Simulation summary

Calculations on Sb4O(NO3)(PO4)3 (010) (space group Cm) with r2SCAN+rVV10 yield a γ_surf of 2.11 J m-2.

With DFT-r2SCAN, we obtain for FeCo6Al5 (space group Cmmm) a K_0 of 181 GPa.

With r2SCAN, against HSE06's band edges, we obtain for H_i in LiAlCl4 (space group P2_1/c) a donor CTL below the CB minimum of 3.53 eV, a depth of the defect's deepest level from the nearer band edge of 3.53 eV, an acceptor level above the VBM of 3.55 eV and an E_f(H_i⁺, E_F = E_VBM) of -1.20 eV.

Calculations on HfZr5Si4 (space group P4/m) with DFT-r2SCAN yield a ρ of 6.67 g/cm³, an energy relative to competing phases of 0 meV/atom, an atomisation energy per atom of 6.27 eV/atom and a density of states at the Fermi level of 0.72 per eV per atom.

With DFT-r2SCAN, we obtain for Mn3FeP4 (space group Pm) a maximum atomic magnetic moment μ_max of 2.35 Bohr magnetons, a magnetisation μ_0M of 0.00 T, an absolute value of the spin polarization at E_F of 0.00 % and a ferromagnetic stabilization energy relative to the lowest competing magnetic order of -53 meV per magnetic atom.

With r2SCAN+rVV10, we obtain for Pt6Si5 (space group P2_1/m) a modulus of rigidity (G) of 80 GPa and a tensile modulus of 213 GPa.

With DFT-r2SCAN, we obtain for Sc3PN (130) (space group Cmcm) a workfunction of 3.16 eV.

With DFT-r2SCAN, we obtain for B8 BeSe a cell volume per atom of 14.8 Å^3/atom.

Calculations on Hg4BeSe5 (space group I-4) with r2SCAN+rVV10 yield a K_0 of 58 GPa.

Calculations on MgZnGe (space group Pnma) with r2SCAN+rVV10 yield a cell volume per atom of 17.4 Å^3/atom.

Calculations on Nb2PtTe6 (space group C2/m) with vdW-DF-cx yield a ΔH_f of -0.41 eV/atom.

With r2SCAN+rVV10, we obtain for FeGa2F9 (space group P-3m1) a K_0 of 126 GPa.